Computed values

## Li2S (Immm), under +3.6% of biaxial strain in the (110) plane
DFT-PBE results
lattice constant a: 3.995 Å
lattice parameter b: 4.177 Å
unit-cell edge length c: 5.907 Å

## orthorhombic rubidium aluminate (RbAlO₂) (Pna2₁), (010) facet, 4.0 Å thin film
DFT-PBE results
average nearest-neighbor distance ⟨d_NN⟩: 1.974 Å
extent of the slab's atomic coordinates along the surface normal: 3.279 Å
smallest interatomic separation: 1.675 Å

## (112̄0)-oriented rhombohedral ordered CdS₀.₈Se₀.₂ surface (R3m), 8.5 Å thin film
DFT-PBE results
average nearest-neighbor distance ⟨d_NN⟩: 2.518 Å
extent of the slab's atomic coordinates along the surface normal: 7.096 Å
smallest interatomic separation: 2.486 Å

## triclinic YScTa₂O₈ (P1)
DFT-PBEsol results
mean separation ⟨d⟩ between scandium and its 7 closest neighbors: 2.192 Å

## Pt3GeSi (Cmcm), Sb substituting for Ge, 1 in 6
DFT-r2SCAN results
density of states within about 0.4 eV of the Fermi energy: 0.306 states/eV per atom

## GaSc3O6 (R-3), neutral O vacancy, 40-atom cell, from the pure elements
r²SCAN+rVV10 results
remark: doubtful: it includes the strain energy of another functional's geometry
E_form: 6.21 eV

## Zn3Sn (Pmmn)
DFT-PBE results
density of states within about 0.4 eV of the Fermi energy: 0.358 states/eV per atom

## SnHfO3 (R-3), sheet, 1 layer
DFT-r2SCAN results
electron affinity (EA): 1.89 eV

## (110)-oriented cubic LaCu₂In surface (Fm3̄m), 7.2 Å thin film
DFT-PBEsol results
electron work function: 3.23 eV

## B2 RhIn
SCAN results
density of states within about 0.2 eV of the Fermi energy: 0.512 states/eV per atom
average Fermi velocity: 3.968 10⁵ m/s

## vacancy-ordered double perovskite rubidium hexabromostannate
HSE06@PBE results
calculated E_g: 2.21 eV

## (100)-oriented orthorhombic ordered Ga₀.₅Al₀.₅N surface (Pmn2₁), 6.3 Å thin film
PBE+D3(BJ) results
ionization potential: 5.91 eV

## trigonal ordered Ga₀.₅Al₀.₅As (P3m1), V(As)× (site 1 of 6), periodic cell with 48 atoms
DFT-PBEsol results
average nearest-neighbor outward relaxation at the defect site: -0.227 Å
maximum host-atom displacement Δr_max: 0.617 Å

## CoAl (P63/mmc), (10-10) surface, 4.6 Å film
DFT-PBEsol results
remark: doubtful: the cells may differ in a second way, such as a distortion that only some of them made, so their differences needn't come from the stated change
magnetization M: 0.24 μB/atom

## (0001)-oriented alpha-quartz silicon dioxide surface, 9.1 Å thin film
DFT-r2SCAN results
average nearest-neighbor distance ⟨d_NN⟩: 1.584 Å
extent of the slab's atomic coordinates along the surface normal: 8.216 Å
smallest interatomic separation: 1.513 Å

## (100)-oriented tetragonal CaCo₂P₂ surface (I4/mmm), 5.8 Å thin film
DFT-PBE results
surface formation energy: 1.32 J/m²

## Pt2Si (I4/mmm), (101) surface, 9.8 Å film
DFT-PBE results
calculated E_g: 0.00 eV

## monoclinic ordered GeS₀.₅Se₀.₅ (P2₁/m), two-dimensional crystal, 4 ML
WC results
remark: doubtful
hole effective mass (harmonic mean over directions): 0.532 m₀

## cubic La₃AlC (Pm3̄m), Sb(Al), 1 out of 8
DFT-r2SCAN results
density of states within about 0.4 eV of the Fermi energy: 0.589 states/eV per atom

## MgZrRuGa (F-43m), (110) surface, 9.1 Å film
DFT-PBEsol results
density of states within about 0.2 eV of the Fermi energy: 0.678 states/eV per atom

## monoclinic ordered AlP₀.₃₇₅As₀.₆₂₅ (Cm), Se(As) (site 3 of 5), 1 out of 10
LAK results
remark: doubtful
M_tot per cell: 0.340 Bohr magnetons
maximum local spin moment: 0.008 Bohr magnetons

## hexagonal NbWSe₂Te₂ (P6̄m2), Nb(W)×, periodic cell with 24 atoms
rVV10 results
remark: doubtful: the average over energy may be far from the value at the Fermi level itself, and can even change the other way
density of states within about 0.4 eV of the Fermi energy: 0.639 states/eV per atom

## triclinic BiSb₃Se₂Te₄ (P1), Bi(Sb)× (site 2 of 3), 30-atom cell, chemical potentials of the pure elements
PET-OMat-S+D3(BJ) (machine-learned potential) results
E_form: -0.25 eV

## VPtSi, (110) thin film, thickness: approx. 8 Å, indexing: ordered cell, substitution: Nb for outermost Si
vdW-DF-C09 results
density of states within about 0.2 eV of the Fermi energy: 1.104 states/eV per atom
spin polarization ratio near the Fermi energy: -7.28 %
maximum local spin moment: 1.690 Bohr magnetons